Simulation summary

| Formula | Space group | Case | experiment | Functional | Result |
|---|---|---|---|---|---|
| La1 O6 Sr2 Ta1 | R-3 | - | - | CAM-B3LYP | minimum optical phonon frequency ω_min at the Γ point (imaginary modes negative) 75.13 cm-1 |
| Cu1 Hf1 W1 | P4/nmm | - | - | r2SCAN | minimum optical phonon frequency ω_min at the Γ point (imaginary modes negative) 74.77 cm-1 |
| Sc3In3GaN7 | R3m | +0.5% biaxial strain in the (0001) plane | - | PBEsol | minimum optical phonon frequency ω_min at the Γ point (imaginary modes negative) 65.01 cm-1 |
| Cu2 Hg1 Pb1 Te4 | I-42m | - | - | LDA | minimum optical phonon frequency ω_min at the Γ point (imaginary modes negative) 38.57 cm-1 |
| Br2 Pb1 | P3m1 | - | - | LDA | minimum optical phonon frequency ω_min at the Γ point (imaginary modes negative) 22.73 cm-1 |
| Ba1 Li2 O4 Ti1 | I-42m | +1.5% uniaxial strain along [001], other dimensions held | - | PBEsol | minimum optical phonon frequency ω_min at the Γ point (imaginary modes negative) 142.3 cm-1; average ε∞ 3.763; zero-frequency electronic refractive index (directional average) 1.940; Δn (ne − no) 0.030 |
| Ag2 K2 S4 Th1 | C2/m | - | - | PBEsol | minimum optical phonon frequency ω_min at the Γ point (imaginary modes negative) 61.94 cm-1 |
| 10H-SiC | P3m1 | -0.5% biaxial strain in the (10-10) plane | unstrained SiC (3C, F-43m): electronic permittivity = 6.52 (index squared extrapolated to zero photon energy, refractive index extrapolation); unstrained SiC (wurtzite, P63mc): refractive index = 2.654 | PBEsol | minimum optical phonon frequency ω_min at the Γ point (imaginary modes negative) 89.44 cm-1; average ε∞ 7.166; zero-frequency electronic refractive index (directional average) 2.677 |
| Al1 Cr2 Fe1 | Pmmm | +1.2% biaxial strain in the (001) plane | - | r2SCAN | minimum optical phonon frequency ω_min at the Γ point (imaginary modes negative) 133.5 cm-1 |
| S2 Se2 Te1 Zn5 | R3m | +3% biaxial strain in the (10-10) plane | - | r2SCAN | minimum optical phonon frequency ω_min at the Γ point (imaginary modes negative) 36.39 cm-1 |
| Bi2 Ga1 In1 S2 | Cm | +3.38% shear strain between [001] and [010] | - | rVV10 | minimum optical phonon frequency ω_min at the Γ point (imaginary modes negative) 39.45 cm-1 |
| Be2AgGaSe4 | I-42m | - | - | HSE06 | minimum optical phonon frequency ω_min at the Γ point (imaginary modes negative) 68.56 cm-1 |
| GeInF5 | C2/c | - | - | r2SCAN | minimum optical phonon frequency ω_min at the Γ point (imaginary modes negative) 14.91 cm-1; average ε∞ 2.574; zero-frequency electronic refractive index (directional average) 1.605 |
| Au1 Li1 Pt4 Rh6 | I4/mmm | - | - | PBEsol | minimum optical phonon frequency ω_min at the Γ point (imaginary modes negative) 69.31 cm-1 |
| BS | Fmm2 | - | - | SevenNet-0+D3(BJ) (machine-learned potential) | minimum optical phonon frequency ω_min at the Γ point (imaginary modes negative) 122.9 cm-1 |
| rock-salt ScN | - | +3% uniaxial strain along [111] | - | r2SCAN | minimum optical phonon frequency ω_min at the Γ point (imaginary modes negative) 276.8 cm-1 |
| Co1 Ir3 Sb4 Te4 | R3 | - | - | r2SCAN | minimum optical phonon frequency ω_min at the Γ point (imaginary modes negative) 92.73 cm-1 |
| Al1 B1 Ga1 Sb3 | C2221 | - | - | r2SCAN | minimum optical phonon frequency ω_min at the Γ point (imaginary modes negative) 64.76 cm-1; lattice thermal conductivity at 300 K, averaged over x, y and z 27.93 W/m·K; orientation-averaged phonon thermal conductivity at 300 K for isotopically pure material 28.66 W/m·K |
| MoO2 | R3m | - | - | LDA | minimum optical phonon frequency ω_min at the Γ point (imaginary modes negative) 490.8 cm-1 |
| B1 Co3 Hf1 | Pm-3m | - | - | HISS | minimum optical phonon frequency ω_min at the Γ point (imaginary modes negative) 147.2 cm-1 |
| Hg1 Te1 | F-43m | +1.5% biaxial strain in the (110) plane | - | r2SCAN | minimum optical phonon frequency ω_min at the Γ point (imaginary modes negative) 94.22 cm-1 |
| Si4 Ta3 Te4 Zr1 | I4mm | - | - | r²SCAN+D3(BJ) | minimum optical phonon frequency ω_min at the Γ point (imaginary modes negative) 71.99 cm-1 |
| B1 Fe1 | P-6m2 | +2.25% biaxial strain in the (11-20) plane | - | r2SCAN | minimum optical phonon frequency ω_min at the Γ point (imaginary modes negative) 531.2 cm-1 |
| Co1 Ge1 Mn1 Zr1 | F-43m | +3% biaxial strain in the (001) plane | - | HSE06 | minimum optical phonon frequency ω_min at the Γ point (imaginary modes negative) 172.2 cm-1 |
| Cd1 In2 O6 Zn2 | R3m | - | - | HSE06 | minimum optical phonon frequency ω_min at the Γ point (imaginary modes negative) 46.02 cm-1 |
| BaFe2PAs | I4mm | +1.5% uniaxial strain along [100] | - | PBEsol | minimum optical phonon frequency ω_min at the Γ point (imaginary modes negative) 100.5 cm-1 |
| Sc1 Si4 Ta1 Zr4 | P4/m | - | - | PBEsol | minimum optical phonon frequency ω_min at the Γ point (imaginary modes negative) 116.2 cm-1; phonon-limited in-plane resistivity ρab at 300 K 48.82 μΩ cm; c-axis ρe-ph at 300 K 57.61 μΩ cm; EPC constant λ 0.387; electron mean free path at 300 K 3.620 nm |
| Br6 In1 Rh1 | C2 | - | - | PET-OMat-S+D3(BJ) (machine-learned potential) | minimum optical phonon frequency ω_min at the Γ point (imaginary modes negative) 53.12 cm-1 |
| Ag2 Cu3 Ta1 | P4mm | - | - | r2SCAN | minimum optical phonon frequency ω_min at the Γ point (imaginary modes negative) 72.67 cm-1 |
| orthorhombic CrB | - | - | - | PBEsol | minimum optical phonon frequency ω_min at the Γ point (imaginary modes negative) 285.6 cm-1 |
| Cl1 Sb1 Te1 | C2/m | - | - | r²SCAN+D3(BJ) | minimum optical phonon frequency ω_min at the Γ point (imaginary modes negative) 38.78 cm-1 |
| Au2 Ge1 S4 Zn1 | I-42m | - | - | PET-MAD-S 1.6 (machine-learned potential) | minimum optical phonon frequency ω_min at the Γ point (imaginary modes negative) -57.82 cm-1 |